Calculated properties

r²SCAN+rVV10//rev-vdW-DF2 gives MoF<sub>5</sub> on Si-terminated Mo<sub>3</sub>Si(110) with 5.2 I atoms per nm² preadsorbed (lateral cell area: 1.35 nm²) (remark: the same calculation in rev-vdW-DF2 missed its lab check on clean surfaces) an adsorption energy E<sub>ads</sub> (negative = bound) of -2.53 eV.
rev-vdW-DF2 gives CH<sub>3</sub> adsorbed on the PF<sub>3</sub>-precovered (3.2 nm⁻²), Al/Ni-terminated NiAl(110) surface (lateral cell area: 0.94 nm²) (remark: this method missed its lab check on clean surfaces) an adsorption energy E<sub>ads</sub> (negative = bound) of -1.75 eV and an adsorption energy penalty vs. the clean surface (positive = weaker binding) of -0.07 eV.